## Ba$_8$As$_4$OF$_2$ (I4/mmm, no. 139)
r2SCAN + SOC results
bandgap (r2SCAN, SOC included): 0.65 eV

## TiCs$_2$IBr$_5$ (I4mm, no. 107)
r2SCAN + SOC results
bandgap (r2SCAN, SOC included): 1.10 eV

## C$_{11}$H$_9$NO$_2$Se (P$\bar{1}$, no. 2)
r2SCAN + SOC results
bandgap (r2SCAN, SOC included): 3.97 eV

## Ba2As2TeO9 (P-1)
r2SCAN + SOC results
bandgap (r2SCAN, SOC included): 4.25 eV

## NaBa$_2$CuO$_4$ (sodium barium copper oxide) (P4/mmm, no. 123)
r2SCAN + SOC results
bandgap (r2SCAN, SOC included): 0.91 eV

## FrAg2Br3 (Cmcm)
r2SCAN + SOC results
bandgap (r2SCAN, SOC included): 2.36 eV

## Sr6P3N (R-3)
r2SCAN + SOC results
bandgap (r2SCAN, SOC included): 1.18 eV

## Na3AuTe2 (R-3c)
r2SCAN + SOC results
bandgap (r2SCAN, SOC included): 2.28 eV

## C$_5$H$_3$BrN$_2$S (P2$_1$/c, no. 14)
r2SCAN + SOC results
bandgap (r2SCAN, SOC included): 3.49 eV

## KCd$_2$GaO$_4$ (potassium cadmium gallium oxide) (I$\bar{4}$2m, no. 121)
r2SCAN + SOC results
bandgap (r2SCAN, SOC included): 1.42 eV

## RbNaPtF$_6$ (rubidium sodium platinum fluoride) (P312, no. 149)
r2SCAN + SOC results
bandgap (r2SCAN, SOC included): 3.10 eV

## La2BiO5 (C2)
r2SCAN + SOC results
bandgap (r2SCAN, SOC included): 1.31 eV

## C6H4CdNO5P (P2_1/c, monoclinic)
r2SCAN + SOC results
bandgap (r2SCAN, SOC included): 2.77 eV

## AgMg$_4$As$_3$O$_{12}$ (I$\bar{4}$2d, no. 122)
r2SCAN + SOC results
bandgap (r2SCAN, SOC included): 2.57 eV

## C16H15BrN2S2 (P-1)
r2SCAN + SOC results
bandgap (r2SCAN, SOC included): 2.91 eV

## C$_{10}$H$_{18}$FNO$_3$ (P2$_1$, no. 4)
r2SCAN + SOC results
bandgap (r2SCAN, SOC included): 5.56 eV

## K$_2$LiVO$_4$ (potassium lithium vanadium oxide) (Cmc2$_1$, no. 36)
r2SCAN + SOC results
bandgap (r2SCAN, SOC included): 4.35 eV

## BaRb$_4$Si$_3$O$_9$ (Ama2, no. 40)
r2SCAN + SOC results
bandgap (r2SCAN, SOC included): 4.89 eV

## cubic double perovskite TaScSr$_2$O$_6$
r2SCAN + SOC results
bandgap (r2SCAN, SOC included): 3.65 eV

## Rb$_2$Ni$_3$S$_4$ (rubidium nickel sulfide) (P6$_3$/mmc, no. 194)
r2SCAN + SOC results
bandgap (r2SCAN, SOC included): 1.04 eV

## Sr2ZnSbP (Cmc21)
r2SCAN + SOC results
bandgap (r2SCAN, SOC included): 0.35 eV

## C19H16ClNO (P-1)
r2SCAN + SOC results
bandgap (r2SCAN, SOC included): 2.08 eV

## SrCa$_2$Br$_6$ (strontium calcium bromide) (C2/m, no. 12)
r2SCAN + SOC results
bandgap (r2SCAN, SOC included): 4.90 eV

## C18H12F4I2N2 (P-1)
r2SCAN + SOC results
bandgap (r2SCAN, SOC included): 3.41 eV

## YCuS$_2$ (yttrium copper sulfide) (Pnma, no. 62)
r2SCAN + SOC results
bandgap (r2SCAN, SOC included): 1.90 eV

## LaLi$_2$IO$_6$ (R$\bar{3}$, no. 148)
r2SCAN + SOC results
bandgap (r2SCAN, SOC included): 3.75 eV

## RbNa$_2$AcCl$_6$ (rubidium sodium actinium chloride) (R3, no. 146)
r2SCAN + SOC results
bandgap (r2SCAN, SOC included): 5.81 eV

## C$_{17}$H$_{15}$BrO$_3$ (P$\bar{1}$, no. 2)
r2SCAN + SOC results
bandgap (r2SCAN, SOC included): 1.86 eV

## LaAlS3 (P21/c)
r2SCAN + SOC results
bandgap (r2SCAN, SOC included): 2.07 eV

## PaAgSiO$_5$ (C2/c, no. 15)
r2SCAN + SOC results
bandgap (r2SCAN, SOC included): 2.71 eV

## Tl$_3$ScP$_2$O$_8$ (P$\bar{3}$m1, no. 164)
r2SCAN + SOC results
bandgap (r2SCAN, SOC included): 3.66 eV

## Rb$_2$Cd$_2$O$_3$ (rubidium cadmium oxide) (P2$_1$/c, no. 14)
r2SCAN + SOC results
bandgap (r2SCAN, SOC included): 1.09 eV